First-principles data

Calculations on CuIn$_2$AsSe$_2$ [I$\bar{4}$m2] (under biaxial strain of -3% in the (001) plane) with BEEF-vdW yield an energy relative to the unstrained structure of 9.794 meV/atom and a mean in-plane stress (negative in compression) of -1.932 GPa.
Calculations on RbNbSe$_3$ [Cmc2$_1$] (under biaxial strain of +2% in the (001) plane) with SevenNet-l3i5 (machine-learned potential) yield an energy relative to the unstrained structure of 1.655 meV/atom and a mean in-plane stress (negative in compression) of 0.424 GPa.
With DFT (PBEsol), we obtain for Ag$_3$NbS$_2$TeSe [Cm] (under biaxial strain of -1% in the (001) plane) an energy relative to the unstrained structure of 1.204 meV/atom and a mean in-plane stress (negative in compression) of -0.713 GPa.
With PET-MAD-S 1.6 (machine-learned potential), we obtain for SiGe$_4$C [P3m1] (under uniaxial strain of +1.5% in the [1$\bar{1}$00] direction) an energy relative to the unstrained structure of 1.550 meV/atom and a σ$_{uniaxial}$ (tensile > 0) of 1.819 GPa.
With r2SCAN meta-GGA, we obtain for YSc$_3$O$_8$ [Cm] (under biaxial strain of -0.8% in the (010) plane) an energy relative to the unstrained structure of 1.172 meV/atom and a mean in-plane stress (negative in compression) of -2.093 GPa.
Calculations on In$_5$Ga$_2$Sb$_3$As$_4$ [R3m] (under uniaxial strain of -2.4% in the [0001] direction) with CHGNet 0.3.0 (machine-learned potential) yield an energy relative to the unstrained structure of 1.057 meV/atom and a σ$_{uniaxial}$ (tensile > 0) of -0.451 GPa.
Calculations on CaPd2Sn [R-3m] (+4.5% uniaxial strain along [1-100]) with PET-OMat-S (machine-learned potential) yield an energy relative to the unstrained structure of 13.10 meV/atom and a σ$_{uniaxial}$ (tensile > 0) of 4.056 GPa.
Calculations on Pb$_2$GeSn [P3m1] (under biaxial strain of -1.6% in the (0001) plane) with HSE06 hybrid DFT (remark: doubtful) yield an energy relative to the unstrained structure of 4.958 meV/atom.